orthorhombic potassium metaniobate, germanium on the niobium site (GeNb), substituted fraction x = 1/8
functional: MS0
largest local magnetic moment (spin contribution): 0.136 μ_B

MoFeO4Cl (#129), 2D slab, 1-layer-thick film
functional: HSE03
remark: not the ground state
largest local magnetic moment (spin contribution): 4.128 μ_B

LaHCl2 (R3m), neutral La interstitial, 28-atom cell
functional: r2SCAN+D3(BJ)
remark: doubtful
largest local magnetic moment (spin contribution): 0.463 μ_B

(001) Co3Ru2 surface (#71), slab thickness = 12.6 Å
functional: HSE06
largest local magnetic moment (spin contribution): 2.241 μ_B

H4MnPO5F (#2)
functional: optB86b-vdW+U
largest local magnetic moment (spin contribution): 4.671 μ_B

(001) VZnO3 surface (#2), slab thickness = 5.0 Å
functional: PBEsol
largest local magnetic moment (spin contribution): 0.733 μ_B

Ca3EuP2Br2 (Pm)
functional: HSE06
largest local magnetic moment (spin contribution): 6.714 μ_B

cubic perovskite TlMnCl3 (Pm-3m)
functional: r2SCAN+rVV10
largest local magnetic moment (spin contribution): 4.485 μ_B
lab value: TlMnCl3 (phase not stated): ordered moment = 4.7 μB (for Mn, 77 K)